Simulation summary

With HISS, we obtain for the P_Si–H complex near the Si(001)/HfO2 interface (at a depth of 0.4 Å in Si, measured from interface 1 between its upper (001) face and HfO2) (remark: one site in one model; one charge is only metastable; the passivant doesn't stay bonded at the defect; includes a wider rearrangement of the stack; the same calculation in HSE06 missed its lab check) a Fermi energy relative to the Si VBM at which charge states +1 and 0 are equally stable of -0.19 eV, a Fermi energy relative to the Si VBM at which charge states 0 and -1 are equally stable of 2.79 eV and a Fermi energy relative to the Si VBM at which charge states -1 and -2 are equally stable of -0.81 eV.

With DFT-r2SCAN, we obtain for an O vacancy with added 2 H near the interface of HfO2/SiO2 on Si(001) (0.1 Å into the amorphous SiO2 from interface 1, the upper (001) face of Si against SiO2) (remark: one site in one model; one charge is only metastable; the passivant doesn't stay bonded at the defect; the same calculation in HSE06 missed its lab check) a Fermi energy relative to the Si VBM at which charge states +2 and +1 are equally stable of -0.14 eV, a Fermi energy relative to the Si VBM at which charge states +2 and 0 are equally stable of -1.35 eV and a Fermi energy relative to the Si VBM at which charge states +1 and 0 are equally stable of -2.55 eV.

Calculations on a Si vacancy near the interface of Si3N4 on Si(001) (3.8 Å into the Si from interface 1, at a site bonded to 4 Si) with TASK (remark: one site in one model; a metastable level in HSE06; the defect moves or rebonds away from this site; includes a wider rearrangement of the stack; the carrier is trapped on other atoms nearby; not converged with the cell's size; the same calculation in HSE06 missed its lab check) yield a Fermi energy relative to the Si VBM at which charge states +1 and 0 are equally stable of 0.02 eV.

Calculations on a V_O–Cl complex near the interface of SiO2 with Si(001), model 2 (z = 0.8 Å into Si, with z = 0 at interface 1) with DFT-HSE06 (remark: one site in one model; a metastable level; the passivant doesn't stay bonded at the defect; its rebonding leaves an atom further out short of a bond; its depth differs with its charge; this method missed its lab check) yield a Fermi energy relative to the Si VBM at which charge states +1 and 0 are equally stable of 0.93 eV and a Fermi energy relative to the Si VBM at which charge states 0 and -1 are equally stable of 0.47 eV.

With DFT-r2SCAN, we obtain for vacant O site near the junction of Si2N2O with the (001) surface of Si (within a-Si2N2O, 0.3 Å beyond interface 1, first shell of 2 Si) (remark: one site in one model; a metastable level in HSE06; the carrier is trapped on other atoms nearby; not converged with the cell's size; the same calculation in HSE06 missed its lab check) a Fermi energy relative to the Si VBM at which charge states +2 and +1 are equally stable of 0.07 eV.

With TASK, we obtain for vacant O site near the junction of Si4O5N2 with the (001) surface of Si (within a-Si4O5N2, 4.7 Å beyond interface 1, first shell of 2 Si) (remark: one site in one model; one charge is only metastable; the defect moves or rebonds away from this site; its rebonding leaves an atom further out short of a bond; not converged with the cell's size; the same calculation in HSE06 missed its lab check) a Fermi energy relative to the Si VBM at which charge states +2 and +1 are equally stable of -0.78 eV.